Computed values

With HSE06 hybrid DFT, we obtain for an indium substitutional on cadmium (site 1 of 5) in HgCd5S3Se3 (Cm) (sublattice concentration 1/15) a ΔE_sub of 0.90 eV.
With SCAN, we obtain for Mg substituting for Na in NaSeAsS (Cc) (1 in 8) a calculated energy gap between occupied and unoccupied states of 0.000 eV.